DFT results

## Sn$_{2}$Si$_{2}$Ge$_{3}$C(010) (Cm), 3.9-Å-thick slab
GGA-PBE results
workfunction: 4.51 eV

## NiCuAl$_{2}$(110) (P4/mmm), 8.3-Å-thick slab
LDA results
workfunction: 4.85 eV

## YCoO$_{3}$(11$\bar{2}$0) (R$\bar{3}$c), 7.9-Å-thick slab
LDA results
workfunction: 5.45 eV

## NiAl, (11-20) film, about 8 Å thick ({110} on the underlying cubic axes), with Sn for the outermost Al
r²SCAN results
workfunction: 4.57 eV

## FeNiB2 (Pmn21), (010) surface, 15.3 Å film
GGA-PBEsol results
remark: doubtful
workfunction: 4.52 eV

## Zr$_{2}$Ir(101) (I4/mcm), 8.5-Å-thick slab
GGA-PBEsol results
workfunction: 3.79 eV

## TaNbRu$_{2}$(110) (P4/mmm), 8.6-Å-thick slab
rVV10 results
workfunction: 4.89 eV

## rock-salt TiN(001), 4.2-Å-thick slab
revPBE results
workfunction: 2.44 eV
experimental value: TiN (Fm-3m): work function 3.75 eV

## TiV$_{4}$Si$_{3}$(101) (I4/mcm), 10.6-Å-thick slab
LDA results
workfunction: 4.51 eV

## YNi, (001) film, ≈11 Å thick, Ni → Al substitution at the outermost Ni sites
PW91 results
workfunction: 3.10 eV

## VSnS$_{4}$ (P2/m), sheet, N = 2 layers
PBE+D3(BJ) results
workfunction: 5.99 eV

## Nb2CN (Pmmn), (010) surface, 4.4 Å film
r²SCAN+rVV10 results
workfunction: 3.30 eV